Calculated properties

monoclinic CoIrPt4Al8 (C2/m), -2.4% biaxial strain parallel to (010) | HSE06 | theoretical band gap 0.00 eV
orthorhombic Zr6MoCu (Pmmm) | MACE-MPA-0 (machine-learned potential) | energy of formation -0.04 eV per atom
tetragonal silver selenogallate (P4_2/m), in the AuGaSe2 lattice | HSE06 | onset of strong absorption (10 per μm) 4.009 eV | reflectance at 589 nm 13.36 % | refractive index at 589 nm 2.152 | extinction coefficient at 589 nm 0.000 | refractive index at 193 nm 2.222 | extinction coefficient at 193 nm 1.535 [expt.: unstrained AgGaSe2 (chalcopyrite, I-42d): refractive index = 2.57]
triclinic RbSO4F (P-1) | PBEsol (remark: doubtful) | hole mass (harmonic mean over directions) 6.909 m_e
Cs2PtF5 (P4/mmm) | r2SCAN+rVV10 | density of states within about 0.2 eV of the Fermi level 0.061 states/eV per atom
monoclinic ordered Cs2Cd0.5Zn0.5Sn (C2/m) | MACE-MPA-0 (machine-learned potential) (remark: doubtful: it relaxed to a cell whose proportions differ from the given one's by over 8%; without LO-TO splitting) | top optical phonon 180 cm⁻¹
tetragonal MoPt7 (I4/mmm) | EAM (force field) | volume 15.2 Å³ per atom
orthorhombic Ta4Co3Ni (Amm2) | HSE06 | volume 14.0 Å³ per atom
trigonal Cr4Zn2CO (P-3m1) | PBEsol (remark: not the ground state; doubtful) | energy of formation -0.25 eV per atom
tetragonal CeCoNiP2 (P4/nmm) | SOGGA (remark: doubtful: it includes the strain energy of another functional's geometry) | energy of formation -1.17 eV per atom
stannite Cu2CdSiTe4 (I-42m), +2.4% biaxial strain parallel to (110), zero out-of-plane strain | r2SCAN | hole mass (harmonic mean over directions) 0.192 m_e | energy relative to the unstrained cell 11.54 meV/atom | mean in-plane stress, positive in tension 2.672 GPa
tetragonal Ti2ZrCo3 (P4/mmm) | LDA | elastic constant C33 330.5 GPa | elastic constant C44 52.55 GPa | Poisson's ratio (Hill average) 0.364 | longitudinal speed of sound in a polycrystal 5.983 km/s | transverse speed of sound in a polycrystal 2.766 km/s | elastic Debye temperature 393.7 K